Computed values

dangling bond on a silicon atom with two nitrogen and one oxygen nearest neighbors, in the vicinity of the Si<sub>4</sub>O<sub>5</sub>N<sub>2</sub>/Si(001) interface, 4.1 Å into the amorphous Si4O5N2 from interface 1, total charge 0, reaction: Si-Cl + H2O → Si-OH + HCl
functional: DFT (r2SCAN)
remark: one path at one site in one model; an end point may not be fully relaxed; not checked against measurements
transition-state energy relative to the isolated neutral passivated site and gas-phase H<sub>2</sub>O: 0.48 eV
ΔE of the final state (reference: passivated site alone at q = 0 and free H<sub>2</sub>O): -0.31 eV

•Si≡(Ge,O,Si) dangling bond near the interface of the HfO<sub>2</sub>/SiO<sub>2</sub>/Si<sub>0.75</sub>Ge<sub>0.25</sub>(001) stack with the Si<sub>0.75</sub>Ge<sub>0.25</sub> strained to Si, 0.6 Å into the Si0.75Ge0.25 from interface 1, the upper (001) face of Si0.75Ge0.25 against SiO2, total charge 0, reaction: Si-H + H2O → Si-OH + H2
functional: HISS
remark: one path at one site in one model; not checked against measurements
transition-state energy relative to the isolated neutral passivated site and gas-phase H<sub>2</sub>O: 2.00 eV

As dangling-bond centre with one As, one Ga and one In neighbour near the interface of Al<sub>2</sub>O<sub>3</sub> and As-terminated In<sub>0.5</sub>Ga<sub>0.5</sub>As(001), 1.3 Å into the In0.5Ga0.5As from interface 1, the upper As-terminated (001) face of In0.5Ga0.5As against Al2O3, total charge 0, reaction: As-H + H2O → As-OH + H2
functional: HISS
remark: one path at one site in one model; an end point may not be fully relaxed; more than one step, with one saddle converged; not checked against measurements
transition-state energy relative to the isolated neutral passivated site and gas-phase H<sub>2</sub>O: 1.58 eV

N3≡Ga• dangling bond near the SiO<sub>2</sub>/GaN polar-face interfaces, 0.7 Å into the GaN from interface 1, the Ga face, (0001), of GaN against SiO2, total charge 0, reaction: Ga-H + H2O → Ga-OH + H2
functional: HISS
remark: one path at one site in one model; an end point may not be fully relaxed; more than one step, with one saddle converged; not checked against measurements
transition-state energy relative to the isolated neutral passivated site and gas-phase H<sub>2</sub>O: 1.13 eV